## a-InZnO (In:Zn = 1:3), O atom (bonded to 2 In and 2 Zn; 3.01 Å from the defect) at an O vacancy (charge 0; the missing O was bonded to 1 In and 3 Zn; nearest metals Zn at 1.6 Å, Zn at 1.8 Å, Zn at 1.8 Å, In at 2.6 Å and Zn at 3.1 Å)
LAK on r²SCAN geometries results
remark: such values missed their lab check; a learned potential made the glass; the sign means little, as η is near 1
¹⁷O NMR quadrupolar coupling parameter C_Q: -1.29 MHz

## non-crystalline In–Ga–Zn oxide with [In]:[Ga]:[Zn] = 1:3:6, O atom (bonded to 2 Ga and 1 Zn; 3.61 Å from the defect) at interstitial H (charge +1; as a hydroxyl; nearest metals Zn at 2.5 Å, Ga at 2.7 Å, In at 2.8 Å, Zn at 3.0 Å and Zn at 3.1 Å)
r2SCAN results
remark: such values missed their lab check; a learned potential made the glass
¹⁷O NMR quadrupolar coupling parameter C_Q: 5.90 MHz
EFG asymmetry parameter η: 0.38

## amorphous In-Ga oxide (In:Ga = 1:2), O atom (bonded to 2 Ga at 1.83 Å), defect-free, quenched sample 7
HSE06 on r²SCAN geometries results
remark: such values missed their lab check; a learned potential made the glass
¹⁷O NMR quadrupolar coupling parameter C_Q: 4.92 MHz

## non-crystalline In–Ga–Zn oxide with [In]:[Ga]:[Zn] = 3:1:1, O atom (bonded to 2 In and 2 Zn; 2.41 Å from the defect) at interstitial H (charge -1; as a hydroxyl; nearest metals Zn at 2.4 Å, Zn at 2.7 Å, In at 2.7 Å, In at 2.9 Å and In at 2.9 Å)
HSE06 on r²SCAN geometries results
remark: such values missed their lab check; a learned potential made the glass; metals trap two of the electrons, and in HSE06 such forms are almost never as stable as charge +1; includes a lasting rearrangement of the glass
¹⁷O NMR quadrupolar coupling parameter C_Q: 2.71 MHz